Calculated properties

Formula, Space group, System, Theory, Remark, Result
the second intermediate in the aqueous cleavage of the Si-B bond of SiF3-BH3⁻ (a cluster model of boron-doped silicon) by HF2⁻, -, "3 further explicit waters, etchant at 1 mol/L, associative path; at this point: adduct", B3LYP-D4/C-PCM, continuum solvation is poor at so high a charge, Si-B distance (bond to the leaving group) 2.152 Å
4H-SiC, "P6₃mc, #186", "Asᵢ, 4H polytype, neutral, 1 unpaired electron, 1e20 defects/cm³, averaged over directions", PBEsol (partly with r2SCAN force constants) + T-matrix and Boltzmann transport, "the same calculation in r2SCAN missed its lab check; leaves out scattering by the defect's spin or reorientation; from a small supercell, whose images affect the defect strongly; rough, as a distortion around the defect is nearly unstable", lattice thermal conductivity at 300 K (free paths limited by boundaries to 20 nm) 20.6 W/(m K); lattice thermal conductivity at 300 K (free paths limited by boundaries to 100 nm) 37.5 W/(m K); lattice thermal conductivity at 300 K (free paths limited by boundaries to 1000 nm) 58.8 W/(m K)
diamond-cubic Ge, Fd-3m, "Ir on Ge's site, neutral, 1 unpaired electron, 1e20 defects/cm³, 300 K, relaxation-time approximation", PBEsol (partly with r2SCAN force constants) + T-matrix and Boltzmann transport, "the same calculation in r2SCAN missed its lab check; leaves out scattering by the defect's spin or reorientation; from a small supercell, whose images affect the defect strongly; the host's gap nearly or wholly closes in this functional; sensitive to a small gap between the defect's levels", phonon frequency (below which 50% of the heat is carried) 0.89 THz; phonon mean free path (below which 50% of the heat is carried) 730 nm
single Sr atom on freestanding GaSe monolayer with one Se vacancy in the top Se layer, -, -, RPBE on r2SCAN+rVV10 geometries, "not checked against measurements; from below, a trap on the path costs more to leave", barrier to pass through the sheet from where it lands (from above) 1.25 eV; barrier to pass through the sheet from where it lands (from below) 1.00 eV
SiO2 on Si0.5Ge0.5(001) strained to Si, -, "Si dangling bond (backed by two Si and one Ge, a model of the Pb1 centre) near the interface, 1.0 Å into the Si0.5Ge0.5 from interface 1, total charge 0, reaction: Si• + HF → Si-F + H", LC-ωPBE + transition-state theory with a kT/h prefactor, "one path at one site in one model; a route with other bond changes is lower; the released atom ends up bonded, not free; not checked against measurements", log10 of the zero-point-corrected forward rate per second (at 125 °C) -9.3; log10 of the zero-point-corrected forward rate per second (at 400 °C) 0.0; log10 of the zero-point-corrected reverse rate per second (at 125 °C) -6.1; log10 of the zero-point-corrected reverse rate per second (at 400 °C) 1.9
"CH₂CHCH₂* on SiCl-precovered Ni-terminated δ-Ni₂Si(100) (cell axes ordered b < a < c, 5.7 SiCl per nm²)", -, 1.05 nm² cell, rev-vdW-DF2, "this method missed its lab check on clean surfaces; the layer rearranges into a higher form than its reference, and a lower one may exist", formation energy (against CH4(g) and H2(g)) 2.42 eV; change in adsorption energy from the clean surface (positive if weaker) 0.47 eV
"SnSSe-on-GaSe heterobilayer in the AbbA CbA stacking, SnSSe planes Se-Sn-S bottom to top", -, "sites lettered from the bottom, anions in capitals, strained to a common lattice", optB86b-vdW, not checked against measurements, computed band gap 0.6 eV
XeF₂ adsorbed on the hydroxylated (010) surface of β-Ga₂O₃ bearing 5.8 terminal OH/nm² and 5.8 bridging OH/nm², -, "coverage 0.73 per nm², intact", rev-vdW-DF2//r2SCAN+rVV10, "not checked against measurements; at best metastable, as a reacted form is lower in r2SCAN+rVV10", adsorption energy (negative if bound) -0.58 eV
TiN, Fm-3m, "ordered alloy with Mo on 1 of 8 Ti sites, neutral Ti7MoN8 cell of symmetry Fm-3m", r²SCAN, good to about 1 Å³, volume change per Mo atom (from the pure host) 1.1 Å³
monoclinic HfO2, P21/c, "interstitial Fe, net spin 2 μB at charge 0 and 1 μB at charge -1", HISS, "such barriers missed their lab check, and real ones can be far lower", classical capture barrier from the configuration-coordinate curves (electron capture at charge 0) 0.03 eV; Marcus capture barrier (electron capture at charge 0) 0.02 eV
the aqueous cleavage of the Si-Ge bond of Si(OH)F2-GeH3 (a cluster model of SiGe) by HF2⁻, -, "3 further explicit waters, etchant at 1 mol/L, associative path", LC-ωPBE-D3(BJ)/SMD//B3LYP-D4, this method missed its lab check, "Gibbs energy of the first transition state relative to the separated reactants (Si-F forms, 25 °C) 24.9 kJ/mol; Gibbs energy of the first intermediate relative to the separated reactants (adduct, 25 °C) 3.8 kJ/mol; Gibbs energy of the second transition state relative to the separated reactants (Si-F forms and 4 H transfers, 25 °C) 43.5 kJ/mol; Gibbs energy of the second intermediate relative to the separated reactants (adduct, 25 °C) -4.7 kJ/mol; Gibbs energy of the third transition state relative to the separated reactants (Si-Ge breaks, 25 °C) 57.9 kJ/mol; Gibbs energy of the third intermediate relative to the separated reactants (with the bond broken and a new group on the center, 25 °C) 35.7 kJ/mol"
Ir, "Fm3̄m, #225", "adsorbed C* on the (111) facet, unreconstructed, with the B step (close-packed, with a triangular microfacet), on the vicinal (332) surface with terraces 12.5 Å wide, one C per 8.1 Å of step, with C in the terrace's middle, in an hcp hollow, bonded to 3 Ir of the terrace", PBEsol, -, height above the unrelaxed terrace 1.03 Å; shortest C-Ir distance 1.94 Å
α-cristobalite SiO2(101) with 4.9 single silanols per nm², -, "reaction Mg-O-H* + SiMe3(NMe2) → Mg-O-SiMe3* + HNMe2 (next cycle's ligand exchange; following O-H* + MgCp2 → O-Mg(C5H5)* + CpH and then O-Mg(C5H5)* + H2O → O-Mg(OH)* + CpH; the grafted Mg is bonded to two O and one OH of the surface), 1.63 nm² cell", r2SCAN+rVV10, the reference surface relaxed to a lower form; the starting fragment isn't quite the equation's, zero-point correction to the adsorption energy before reaction -0.02 eV
periodic bulk crystal of GaF₃, R-3c, etch reaction GaF3(s) + CH3SH(g) → GaF2(SCH3)(g) + HF(g), HSE06-D3(BJ)//r2SCAN+rVV10, only r2SCAN+rVV10 has a lab check's verdict, overall reaction energy per atom removed 2.18 eV
SiH₃Cl* on Si-terminated C54-TiSi₂(111) with 3.7 preadsorbed N(CH₃)₂* per nm², -, 1.36 nm² cell, rev-vdW-DF2, this method missed its lab check on clean surfaces; an adsorbed state may be short-lived; it may split as it lands, adsorption energy (negative if bound) -0.30 eV
gas-phase ion-pair formation e⁻ + BMe2(StBu) → BMe(StBu)⁺ + CH3⁻ + e⁻, -, -, CCSD(T)//ωB97X-D3(BJ), not checked against measurements, thermochemical threshold energy at 0 K 10.15 eV